Computed values

r2SCAN+rVV10 run on Rb2PuBr2Cl4 (C2/m) finished: Pu–Cl nearest-neighbor distance = 2.59 Å, Pu–Br nearest-neighbor distance = 2.76 Å, Rb–Cl nearest-neighbor distance = 3.41 Å
r²SCAN run on TiVIn2 (P4/mmm) finished: avg. Im ε_inter for λ from 800 to 2500 nm = 25
r²SCAN run on Ca2ZnF8 (P-1) finished: incompressibility = 68 GPa
r²SCAN run on TaMo (P4/nmm) finished: reflectance at 450 nm = 56 %, reflectance at 550 nm = 57 %, reflectance at 633 nm = 58 %, reflectance at 650 nm = 58 %
r2SCAN+rVV10 run on C7H12AgNO3S (C2) finished: V_zz(Ag) = 12.9 ×10²¹ V/m², EFG asymmetry (Ag) = 0.73, V_zz(N) = -7.08 ×10²¹ V/m², EFG asymmetry (N) = 0.35, magnitude of C_Q(N) = 3.50 MHz, highest N NQR frequency = 2.94 MHz
r²SCAN run on La5AuGa2 (I4/mcm) finished: mean atomic volume = 29.9 A^3/atom
r²SCAN run on Ca3HfTa3N8 (R-3m) finished: number of 5d electrons per hafnium atom in filled states = 2.1, barycentre of the filled part of the Hf 5d band referenced to the Fermi energy = -4.63 eV, number of 5d electrons per tantalum atom in filled states = 2.7, barycentre of the filled part of the Ta 5d band referenced to the Fermi energy = -4.99 eV, number of 2p electrons per nitrogen atom in filled states = 4.3, barycentre of the filled part of the N 2p band referenced to the Fermi energy = -4.14 eV
r²SCAN run on Fe5Al (Cmmm) finished: ⟨V_Bader⟩(Fe) = 12.9 Å3, ⟨V_Bader⟩(Al) = 7.8 Å3
r²SCAN run on Sr2CaRh4Sb3 (P-4m2) finished: C_abs/V of a small sphere in water (400–700 nm) = 21 μm²/μm³, C_abs/V of a small sphere in water (700–1350 nm) = 7.1 μm²/μm³
r2SCAN+rVV10 run on PNF2 (Cmc21) finished: elastic stiffness constant C44 = 13.8 GPa, elastic stiffness constant C55 = 2.6 GPa, elastic stiffness constant C66 = 2.6 GPa
r²SCAN run on Nb5Mn3 (P4/mmm) finished: avg. Im ε_inter for λ from 800 to 2500 nm = 37
r2SCAN+U run on AgCuPdF6 (P42nm) finished: V_zz(Ag) = 10.5 ×10²¹ V/m², EFG asymmetry (Ag) = 0.27, V_zz(Cu) = 25.2 ×10²¹ V/m², EFG asymmetry (Cu) = 0.16, magnitude of C_Q(Cu) = 134 MHz, highest Cu NQR frequency = 67.4 MHz
r2SCAN+rVV10 run on La7SbS5 (Cmcm) finished: calculated band-gap energy (incl. SOC) = 0.00 eV
r2SCAN shifted to the HSE06 gap run on Sr2LaBiO6 (R-3) finished: direct-transition absorption onset at α = 1 × 10⁴ cm⁻¹ = 4.12 eV, calculated energy difference ΔE (absorption onset minus band gap) = 0.33 eV, direct-transition absorption onset at α = 10 × 10⁴ cm⁻¹ = 4.37 eV, α_dir(589 nm) = 0.00 per μm, ideal PCE at 0.5 μm absorber thickness (direct transitions only) = 0.0 %
r²SCAN run on Ru2HfIn (P4/mmm) finished: mean atoms-in-molecules (AIM) charge on Ru = -1.01 e, mean atoms-in-molecules (AIM) charge on Hf = 1.63 e, mean atoms-in-molecules (AIM) charge on In = 0.40 e
r²SCAN run on Zr2Ti3Ni2 (C2/m) finished: elastic stiffness constant C44 = 50.5 GPa, elastic stiffness constant C55 = 32.3 GPa, elastic stiffness constant C66 = 70.4 GPa, elastic stiffness constant C15 = 3.8 GPa, elastic stiffness constant C25 = -0.8 GPa, elastic stiffness constant C35 = 23.8 GPa